compound & symmetry & system & functional & remark & result \\
\hline
LaIrGa3 & I4mm & - & SOGGA & - & density of states within about 0.2 eV of the Fermi level 0.558 states/eV per atom \\
Hf₄PdGa & I422 & - & GGA-PBEsol & - & density of states within about 0.2 eV of the Fermi level 0.987 states/eV per atom; shear modulus (Hill average) 27.45 GPa; Young's modulus (Hill average) 77.16 GPa; elastic constant C11 186.9 GPa; elastic constant C12 116.9 GPa; elastic constant C13 110.4 GPa \\
HfIn₂Zn & I-4m2 & - & GGA-PBEsol & - & density of states within about 0.2 eV of the Fermi level 0.643 states/eV per atom; mean Fermi velocity 4.963 10⁵ m/s; shear modulus (Hill average) 44.80 GPa; Young's modulus (Hill average) 115.7 GPa; elastic constant C11 135.9 GPa; elastic constant C12 96.89 GPa \\
MoRuRhPt & Pmmm & - & optB88-vdW & - & density of states within about 0.2 eV of the Fermi level 1.017 states/eV per atom; mean Fermi velocity 3.850 10⁵ m/s \\
NiCuAg3 & Cm & at 4 GPa & r²SCAN & - & density of states within about 0.2 eV of the Fermi level 0.402 states/eV per atom \\
ZrAuAl2 & P4/mmm & - & r²SCAN & - & density of states within about 0.2 eV of the Fermi level 0.376 states/eV per atom; mean Fermi velocity 6.488 10⁵ m/s; Drude plasma energy (mean over directions) 5.209 eV; Drude plasma energy (in the basal plane) 5.018 eV; Drude plasma energy (along c) 5.571 eV; resistivity times mean free path, ρλ (mean over directions) 13.02 10⁻¹⁶ Ω m² \\
Zr₃Pt & Pm-3n & - & MS2 & doubtful: the average over energy may be far from the value at the Fermi level itself, and can even change the other way & density of states within about 0.2 eV of the Fermi level 1.121 states/eV per atom \\
LaPdAl & P-6m2 & - & r2SCAN+SOC & - & density of states within about 0.2 eV of the Fermi level 0.767 states/eV per atom; mean Fermi velocity 4.488 10⁵ m/s \\
Mo2GaC MAX phase & P63/mmc & - & LDA & - & density of states within about 0.2 eV of the Fermi level 0.574 states/eV per atom \\
Sc3Pd2Au & P4/mmm & on the lattice of Sc3Pd2Ni & r²SCAN & - & density of states within about 0.2 eV of the Fermi level 0.635 states/eV per atom; Drude plasma energy (mean over directions) 6.329 eV; Drude plasma energy (in the basal plane) 6.517 eV; Drude plasma energy (along c) 5.936 eV; resistivity times mean free path, ρλ (mean over directions) 8.261 10⁻¹⁶ Ω m²; resistivity times mean free path, ρλ (in the basal plane) 7.918 10⁻¹⁶ Ω m² \\
LuTa₂Ru₃ & P4/mmm & - & HISS & - & density of states within about 0.2 eV of the Fermi level 0.383 states/eV per atom \\
HfNb₂VC₄ & P4/mmm & - & r2SCAN+SOC & - & density of states within about 0.2 eV of the Fermi level 0.419 states/eV per atom \\
Cu₂GeS₂Se & Imm2 & (001) in-plane biaxial strain of -1% & WC & - & density of states within about 0.2 eV of the Fermi level 0.057 states/eV per atom \\
TaCuAl & Imma & - & GGA-PBEsol & - & density of states within about 0.2 eV of the Fermi level 0.517 states/eV per atom; shear modulus (Hill average) 115.2 GPa; Young's modulus (Hill average) 286.0 GPa; Poisson's ratio (Hill average) 0.241; longitudinal speed of sound in a polycrystal 5.637 km/s; transverse speed of sound in a polycrystal 3.295 km/s \\
NiIr₇ & Fm-3m & - & PBEsol+SOC & - & density of states within about 0.2 eV of the Fermi level 1.152 states/eV per atom; largest spin moment on one atom 0.758 μB; largest orbital moment on one atom, in size 0.023 μB \\
YC & R-3m & - & LDA & - & density of states within about 0.2 eV of the Fermi level 0.530 states/eV per atom; mean Fermi velocity 3.371 10⁵ m/s \\
Zr₂RuHg & P4/mmm & - & GGA-PBEsol & - & density of states within about 0.2 eV of the Fermi level 0.710 states/eV per atom; mean Fermi velocity 3.523 10⁵ m/s; shear modulus (Hill average) 43.92 GPa; Young's modulus (Hill average) 119.7 GPa; elastic constant C11 224.2 GPa; elastic constant C12 102.2 GPa \\
MoPtAl₂ & P4/mmm & at the lattice parameters of MoCuAl₂ & MS2 & - & density of states within about 0.2 eV of the Fermi level 0.665 states/eV per atom; mean Fermi velocity 3.034 10⁵ m/s \\
Rh₃ZnGa₂ & P4/mmm & - & GGA-PBEsol & - & density of states within about 0.2 eV of the Fermi level 0.217 states/eV per atom; shear modulus (Hill average) 93.21 GPa; Young's modulus (Hill average) 243.7 GPa; elastic constant C11 319.0 GPa; elastic constant C12 160.6 GPa; elastic constant C13 155.8 GPa \\
FeTaF6 & Fm-3m & - & r²SCAN & - & density of states within about 0.2 eV of the Fermi level 0.615 states/eV per atom; spin polarisation near the Fermi level -100 %; largest spin moment on one atom 3.471 μB \\
Ba₂O & P4/nmm & - & optPBE-vdW & - & density of states within about 0.2 eV of the Fermi level 0.750 states/eV per atom \\
Ca₃PdAs₄ & Immm & at the lattice parameters of Sr₃PdAs₄ & BEEF-vdW & - & density of states within about 0.2 eV of the Fermi level 0.349 states/eV per atom \\
SrAl & P6₃/mmc & - & HSE & doubtful & density of states within about 0.2 eV of the Fermi level 0.333 states/eV per atom \\
CuSbSe & Pmn21 & - & LDA & - & density of states within about 0.2 eV of the Fermi level 0.332 states/eV per atom \\